DFT results

Y3Sb in #86 / r2SCAN (remark: the magnetic order is undecided) / total magnetic moment per atom 0.00 μB per atom
Ni4SnGe(010) slab in #31, non-spin-polarized / r2SCAN / specific surface energy 1.25 J/m^2
CoCuAl2 in #67 / r2SCAN / compression modulus 164 GPa
Pa2Ni9P in Immm, compare: mixture / LDA against the same mixture relaxed again / LDA energy relative to the mixture of competing phases -12 meV per atom
BaInI3 in #62 / r²SCAN+U ΔSCF, scaled to measurement / estimated position of the lowest-energy 4f–5d absorption of trivalent cerium 3.09 eV
CsLiZnAl2Te5(010) slab in #17 / HSE06, as a correction to r²SCAN+rVV10 / ionization potential from the HSE06 hybrid functional 2.03 eV / depth of the HSE06 conduction band edge below the vacuum level at the most stable surface -0.04 eV
Na2Mo2O7 in C2/m, (021) surface / PBEsol / specific surface energy 0.27 J/m^2
Ho2YbN2 in #164 / r²SCAN+D4 (remark: 4f moments left out; the magnetic order is undecided) / maximum local moment m_max 0.25 μ_B / magnetization 0.02 T / energy gain of the FM state over the most stable alternative spin configuration 1 meV per magnetic atom
ThUO4 in #123 / r2SCAN / G-modulus 80 GPa / tensile modulus 211 GPa
HfTiGe2AsTe in P4/nmm / r²SCAN+rVV10 / total magnetic moment per atom 0.00 μB per atom
K4(O2)3 in #5 / r2SCAN (remark: the magnetic order is undecided) / total magnetic moment per atom 0.00 μB per atom
LiNbO3-type MgTiO3 in #161 / r²SCAN+U / total magnetic moment per atom 0.00 μB per atom
ScAl3O6 in Pna21 / HSE06 / mean atomic volume 9.8 Å3/atom
Cu24Al7Sb in Amm2 / r2SCAN / E_form -0.12 eV atom⁻¹
W2MoS6 in Cmcm, neutral S vacancy, S-rich / r²SCAN+D4 / formation energy 3.19 eV
MoGa6Al7Sb6As7Se in #1 / r²SCAN+rVV10 (remark: the magnetic order is undecided) / total magnetic moment per atom 0.00 μB per atom